Computed values

compound  symmetry  system  theory  remark  result
In2HgTe2  P21/m, No. 11  -  HSE06  doubtful: it includes the strain energy of another functional's geometry  formation energy -0.2 eV/atom
aluminum monoselenide  Pnnm, No. 58  -  PBEsol  -  volume 26 Å³/atom
scandium chloride  P21/c, No. 14  at 8 gigapascals  DD-r2SCANH  -  calculated band gap 4.6 eV
V2GaB  P63/mmc, No. 194  fixed V2GaC cell  MACE-MPA-0 (machine-learned potential)  -  shear modulus (Hill average) 80.67 GPa; Young's modulus (Hill average) 213.2 GPa; elastic constant C11 272.5 GPa; elastic constant C12 145.5 GPa; elastic constant C13 172.7 GPa; elastic constant C33 269.7 GPa